Crystal, Case, Functional, Remark, Result
"In-Ga-Zn oxide (amorphous, 1:4:1 metal atomic ratio)", "O atom (bonded to 2 In and 2 Ga; 3.58 Å from the defect) at an O vacancy holding two H (charge +2; as one H on metal and a hydroxyl; the missing O was bonded to 1 In and 2 Ga; nearest metals Ga at 1.6 Å, Ga at 2.0 Å, In at 2.6 Å, Ga at 3.2 Å and Ga at 3.3 Å)", LAK on r2SCAN geometries, such values missed their lab check; a learned potential made the glass, ¹⁷O quadrupolar coupling constant C_Q 1.52 MHz
"In-Ga-Zn oxide (amorphous, 1:1:2 metal atomic ratio)", "O atom (bonded to 3 In and 1 Zn; 2.59 Å from the defect) at interstitial H (charge -1; as H on metal; nearest metals Zn at 1.7 Å, Zn at 1.9 Å, In at 2.2 Å, Zn at 2.7 Å and Ga at 3.5 Å)", LAK on r2SCAN geometries, such values missed their lab check; a learned potential made the glass; usually not the lowest form at this charge, ¹⁷O quadrupolar coupling constant C_Q -2.50 MHz
"In-Ga-Zn oxide (amorphous, 1:2:1 metal atomic ratio)", "O atom (bonded to 2 Ga and 2 Zn at 1.90 to 2.14 Å), defect-free quenched configuration #2", r2SCAN with semicore states, such values missed their lab check; a learned potential made the glass, ¹⁷O quadrupolar coupling constant C_Q -2.82 MHz
amorphous Ga-Zn-O with Ga:Zn = 1:5, "O atom (bonded to 3 Zn at 1.84 to 1.93 Å), defect-free quenched configuration #2", LAK on r2SCAN geometries, such values missed their lab check; a learned potential made the glass, ¹⁷O quadrupolar coupling constant C_Q 4.00 MHz
amorphous In-Ga-O with In:Ga = 3:1, "O atom (bonded to 3 In; 3.99 Å from the defect) at an O vacancy (charge +2; the missing O was bonded to 4 In; nearest metals In at 2.0 Å, In at 2.2 Å, In at 2.3 Å, In at 3.0 Å and Ga at 3.2 Å)", r²SCAN, such values missed their lab check; a learned potential made the glass, ¹⁷O quadrupolar coupling constant C_Q 3.98 MHz; electric field gradient asymmetry parameter 0.33
reduced-density amorphous InGaZnO4 (ρ = 5.24 g cm⁻³), "O atom (bonded to 2 In, 1 Ga and 1 Zn at 1.87 to 2.56 Å), defect-free quenched configuration #5", r²SCAN, such values missed their lab check; a learned potential made the glass, ¹⁷O quadrupolar coupling constant C_Q 2.84 MHz; electric field gradient asymmetry parameter 0.22
amorphous In-Zn-O with In:Zn = 2:1, "O atom (bonded to 1 In and 3 Zn at 2.00 to 2.20 Å), defect-free quenched configuration #2", r²SCAN, such values missed their lab check; a learned potential made the glass, ¹⁷O quadrupolar coupling constant C_Q -2.84 MHz; electric field gradient asymmetry parameter 0.17
amorphous In-Ga-Zn oxide (In:Ga:Zn = 3:1:1), "O atom (bonded to 2 In and 2 Zn; 2.27 Å from the defect) at interstitial H (charge +1; as a hydroxyl; nearest metals In at 2.4 Å, In at 2.5 Å, In at 2.6 Å, Ga at 3.1 Å and In at 3.1 Å)", LAK on r2SCAN geometries, such values missed their lab check; a learned potential made the glass, ¹⁷O quadrupolar coupling constant C_Q -3.03 MHz
"In-Ga-Zn oxide (amorphous, 3:2:1 metal atomic ratio)", "O atom (bonded to 1 In, 1 Ga and 1 Zn; 2.81 Å from the defect) at an O vacancy holding one H (charge +1; as H on metal; the missing O was bonded to 2 In, 1 Ga and 1 Zn; nearest metals Ga at 1.9 Å, Zn at 2.5 Å, In at 2.7 Å, In at 3.1 Å and In at 3.6 Å)", r²SCAN, such values missed their lab check; a learned potential made the glass, ¹⁷O quadrupolar coupling constant C_Q 5.72 MHz; electric field gradient asymmetry parameter 0.44
"In-Ga-Zn oxide (amorphous, 5:1:3 metal atomic ratio)", "O atom (bonded to 3 In and 1 Zn; 3.59 Å from the defect) at an O vacancy (charge +2; the missing O was bonded to 3 In and 1 Zn; nearest metals In at 2.3 Å, In at 2.3 Å, Zn at 2.6 Å, In at 2.6 Å and In at 3.7 Å)", LAK on r2SCAN geometries, such values missed their lab check; a learned potential made the glass, ¹⁷O quadrupolar coupling constant C_Q -2.51 MHz
amorphous Ga-Zn oxide (Ga:Zn = 2:1), "O atom (bonded to 2 Ga and 1 Zn; 3.09 Å from the defect) at an O vacancy holding one H (charge +1; as H on metal; the missing O was bonded to 2 Ga and 2 Zn; nearest metals Ga at 1.8 Å, Zn at 2.1 Å, Ga at 2.4 Å, Zn at 2.6 Å and Ga at 3.4 Å)", HSE06 on r2SCAN geometries, such values missed their lab check; a learned potential made the glass, ¹⁷O quadrupolar coupling constant C_Q 5.55 MHz
amorphous Ga2O3, "O atom (of a hydroxyl; neighbours Ga at 1.90 Å (which has 5 O), Ga at 2.01 Å (6 O); H at 0.969 Å; 0.97 Å from the defect) at interstitial H (charge +1; as a hydroxyl; nearest metals Ga at 2.3 Å, Ga at 2.6 Å, Ga at 2.7 Å, Ga at 2.8 Å and Ga at 2.9 Å)", HSE06 on r2SCAN geometries, such values missed their lab check; a learned potential made the glass; includes a lasting rearrangement of the glass, ¹⁷O quadrupolar coupling constant C_Q -7.17 MHz; electric field gradient asymmetry parameter 0.54